| formula | symmetry | system | theory | remark | result | lab value |
|---|---|---|---|---|---|---|
| hexagonal C2GaSiZr4 | P-6m2 | - | r2SCAN | - | formation energy -0.9 eV per atom | - |
| hexagonal GeHfRu | P-6m2 | - | PBEsol | - | elastic Debye temperature 284.9 K | - |
| Co2FeNi6 | C2/m | - | r²SCAN+rVV10 | doubtful: it includes the strain energy of another functional's geometry | formation energy 0.0 eV per atom | - |
| rhombohedral MgSSeZn | R3m | -1% biaxial strain in the (10-10) plane | PBEsol | - | lowest optical phonon at the zone centre (negative if imaginary) 64.63 cm⁻¹ | - |
| monoclinic Cr2InNaO8 | C2/m | - | HSE06 | - | density 3.472 g/cm³; mean distance to the nearest neighbour 1.732 Å; lattice constant a 8.817 Å; lattice constant b 5.630 Å; lattice constant c 7.127 Å; β of the conventional cell 90.78 ° | - |
| tetragonal SiZr2 | P4/nmm | - | HSE12s | - | calculated band gap 0.0 eV | SiZr2 (tetragonal, I4/mcm): band gap 0 eV (metallic, no gap) |
| Ta6GeSb | Pm-3 | - | MACE-MPA-0 (machine-learned potential) | - | lowest optical phonon at the zone centre (negative if imaginary) 77.42 cm⁻¹ | - |
| monoclinic GeO2S2Sr2 | C2/m | - | r2SCAN | - | bulk modulus 72 GPa | - |